First-principles data

1. Be4IrTl [F-43m]: DFT (r2SCAN) formation enthalpy 0.02 eV/atom
2. In5GaAs2Bi4 [No. 5]: vdW-DF2 formation enthalpy -0.08 eV/atom
3. Pd6FeCoAg4 [I4/mmm]: rVV10 (remark: not the ground state; doubtful: it includes the strain energy of another functional's geometry) formation enthalpy -0.02 eV/atom
4. LaAlSe2 [No. 4]: DFT (PBEsol) formation enthalpy -1.34 eV/atom
5. Ti6PdAs2 [No. 189]: hybrid DFT (HSE06) formation enthalpy -0.75 eV/atom
6. chalcopyrite zinc silicon diarsenide: DFT (r2SCAN) formation enthalpy -0.28 eV/atom; vs lab value: formation enthalpy = -92.9 kJ/mol, or -0.241 eV/atom
7. Ga3InP3Sb [No. 38]: DFT (r2SCAN) formation enthalpy -0.38 eV/atom
8. ScPdAg [P63/mmc]: DFT (r2SCAN) formation enthalpy -0.59 eV/atom
9. IrNiSn4 [P4/mmm]: DFT (PBEsol) formation enthalpy -0.27 eV/atom
10. ZrHf2W [No. 123]: hybrid DFT (HSE06) (remark: doubtful: it includes the strain energy of another functional's geometry) formation enthalpy 0.21 eV/atom
11. Sr4TeSe3 [No. 47]: DFT-LDA (remark: doubtful: it includes the strain energy of another functional's geometry) formation enthalpy -2.00 eV/atom
12. SrBePH [No. 156]: RPA@r2SCAN formation enthalpy -0.88 eV/atom
13. Rh3Hg2Sb [No. 164]: DFT (PBEsol) formation enthalpy -0.10 eV/atom
14. Na2TiSe3 [No. 44]: optB88-vdW formation enthalpy -1.10 eV/atom
15. CdBe3S3Se [No. 25]: DFT (PBEsol) formation enthalpy -0.85 eV/atom
16. CaMg2Se3 [No. 71]: vdW-DF2 formation enthalpy -1.64 eV/atom
17. Rb2LuGaBrCl5 [No. 1]: DFT (r2SCAN) formation enthalpy -2.08 eV/atom
18. In3AlSe6 [R3]: DFT (PBEsol) formation enthalpy -0.55 eV/atom
19. Au3Cu [P4/mmm]: rev-vdW-DF2 formation enthalpy -0.04 eV/atom; vs lab value: Au3Cu (phase not stated): formation enthalpy = -16.1 kJ/mol (298 K)
20. Ta2HfVN4 [P4mm]: vdW-DF-cx (remark: doubtful: it includes the strain energy of another functional's geometry) formation enthalpy -1.33 eV/atom
21. MgAl2Si2 [No. 164]: hybrid DFT (HSE06) formation enthalpy -0.02 eV/atom
22. ZnAl2SnO6 [P-3m1]: MACE-MPA-0+D3(BJ) (machine-learned potential) formation enthalpy -2.33 eV/atom
23. AgBS2 [No. 12]: DFT (PBEsol) formation enthalpy -0.21 eV/atom
24. TaMoAs2 [No. 44]: PET-OMAD-S (machine-learned potential) formation enthalpy -0.43 eV/atom